Simulation summary

When a C dopant on a Si site neighboring a C dopant on an O site (C_{Si}–C_{O}) in quartz (silicon dioxide) [P3221] (charge +1, spin 1/2, about C1 symmetry, nucleus: O with 1 C at 1.28 Å and 1 Si at 1.70 Å, 2.31 Å from the atom with the most spin) is calculated with r2SCAN on HSE06 geometries, the quadrupole coupling eQVzz/h of ¹⁷O is -8.37 MHz and the net spin on the atom (in its Voronoi cell) is 0.051 electrons. When EtOH adsorbed on TiN(111), with a full layer of O in the places of the next N, and H on one O in three (coverage 1.08 per nm², intact) is calculated with r2SCAN+rVV10 (remark: an idealized termination), the deformation energy of the surface is 0.11 eV, the deformation energy of the adsorbate is 0.04 eV, the interaction energy of the deformed adsorbate and surface is -0.94 eV and the nonlocal dispersion term of the adsorption energy is -0.24 eV. When a Ga atom (bonded to 4 O; 3.60 Å from the defect) at an O vacancy holding one H (charge +1; as H on metal; the missing O was bonded to 3 In; nearest metals In at 2.1 Å, In at 2.1 Å, In at 2.2 Å, Zn at 2.9 Å and Ga at 3.4 Å) in amorphous InGaZnO4 (cooled at 3 K/ps) is calculated with r²SCAN (remark: not checked against measurements; a learned potential made the glass; without the cell's charged background, about 0.2 eV higher per unit of positive charge; with the core hole its sign may differ), the initial-state Ga 1s binding-energy shift (relative to its element's mean in the defect-free film) is -0.37 eV and the initial-state Ga 1s binding-energy shift (relative to the same atom without the defect) is 0.07 eV. When the ligand transfer F* + Al(C2H5)3 → C2H5* + AlF(C2H5)2, which hands C2H5 to a top Ga atom (originally bonded to 3 F and 2 O) on surface-fluorinated β-Ga2O3(010), 11.6 F nm⁻² (1.37 nm² cell) is calculated with r2SCAN+rVV10 (remark: this method missed its lab check on barriers; a ligand has nearly transferred in the adsorbed state; the saddle may be that of another motion; the surface is metastable, as it has a lower form), the activation barrier (from the adsorbed state) is 0.30 eV. We ran DD-r2SCAN on a vacancy on the O sublattice neighboring a Nb dopant on a Hf site (V_{O}–Nb_{Hf}) in baddeleyite-type hafnium dioxide (on the O site with 4 Hf neighbours at a mean 2.20 Å, net spin 1 μB at charge 0 and 2 μB at charge -1) and found that its mass-weighted displacement ΔQ between the charge states (0/-1) is 1.57 amu^½ Å and its largest displacement of an atom between the charge states (0/-1) is 0.10 Å. We ran PBE0-D3(BJ) on the gas-phase reaction SiH3Me + NH3 → SiH2Me(NH2) + H2 and found that its reaction enthalpy at 298 K is -32.4 kJ/mol and its reaction entropy at 298 K and 1 bar is -10 J/(mol K). We ran B2GP-PLYP-D3(BJ)//ωB97X-D3(BJ) on gaseous Pt(OH)2 (name: dihydroxoplatinum) (remark: not checked against measurements) and found that its anion vertical detachment energy is 2.84 eV. When stepped Ir(211) with one Ir atom at a depth of 4.6 Å replaced by Ti is calculated with RPBE on rescaled rev-vdW-DF2 geometries (remark: the same calculation in rev-vdW-DF2 missed its lab check on pure metals), the substitution energy (Ti taken from solid Ti, Ir returned to solid Ir) is -2.42 eV.